Computed values

G₀W₀@r²SCAN gives Ba12SrO20 [I4/mmm, #139] a calculated G₀W₀ quasiparticle band gap of 3.58 eV.
G₀W₀@r²SCAN predicts that SnZnLiSbO6 [R3, #146] has a calculated G₀W₀ quasiparticle band gap of 4.04 eV.
G₀W₀@r²SCAN gives Ra2Ba2O(O2)3 [Pmma] a calculated G₀W₀ quasiparticle band gap of 4.59 eV.
G₀W₀@r²SCAN gives Ta3GaCd2Tl2O14 [C2/m, #12] a calculated G₀W₀ quasiparticle band gap of 1.59 eV.
G₀W₀@r²SCAN gives Ba2SnB6O6S6 [R-3] a calculated G₀W₀ quasiparticle band gap of 4.25 eV.
G₀W₀@r²SCAN predicts that SnCaRb2O4 [Pbcn, #60] has a calculated G₀W₀ quasiparticle band gap of 4.93 eV.
When Mg2SiO4 (Pnma) is measured, the band gap is 8.7 eV (forsterite, 300 K, normal-incidence specular reflectance). G₀W₀@r²SCAN predicts that forsterite (Mg2SiO4) [Pnma, #62] has a calculated G₀W₀ quasiparticle band gap of 8.50 eV.
G₀W₀@r²SCAN gives Ra2PO2N2H [P212121, #19] a calculated G₀W₀ quasiparticle band gap of 5.17 eV.
G₀W₀@r²SCAN gives Sr4YBi2AlO12 [R-3] a calculated G₀W₀ quasiparticle band gap of 3.66 eV.
G₀W₀@r²SCAN predicts that Sr7Na2O8 [R-3m, #166] has a calculated G₀W₀ quasiparticle band gap of 5.83 eV.
G₀W₀@r²SCAN gives Al8CON6 [Pmn21, #31] a calculated G₀W₀ quasiparticle band gap of 5.64 eV.
G₀W₀@r²SCAN gives Al2RbCs2AsSe3 [Pnma, #62] a calculated G₀W₀ quasiparticle band gap of 3.35 eV.
G₀W₀@r²SCAN gives Si4O7Te [Cm, #8] a calculated G₀W₀ quasiparticle band gap of 6.29 eV.
G₀W₀@r²SCAN predicts that Sc4C3 [I-43d] has a calculated G₀W₀ quasiparticle band gap of 0.99 eV.
G₀W₀@r²SCAN predicts that Ca3TeO6 [R-3, #148] has a calculated G₀W₀ quasiparticle band gap of 5.98 eV.
In the lab, AlN (2H, P63mc) shows a band gap of 6.2 eV (300 K). G₀W₀@r²SCAN gives AlN [P4/nmm, #129] a calculated G₀W₀ quasiparticle band gap of 5.14 eV.